## InGaZnO₄ (amorphous, low density, 4.75 g/cm³), 10 O atoms (those within 4 Å of the defect) at an O vacancy (charge 0; the missing O was bonded to 2 In and 1 Ga; nearest metals Ga at 1.4 Å, In at 1.7 Å, In at 2.3 Å, Ga at 3.3 Å and Zn at 3.8 Å)
r2SCAN results
remark: not checked against measurements; a learned potential made the glass
mean initial-state O 1s binding-energy shift (relative to the same atoms without the defect): 0.09 eV